{"compound": "hurlbutite (CaBe₂P₂O₈)", "method": "PBEsol", "E(Ce³⁺, relaxed 5d) [eV]": 3.84}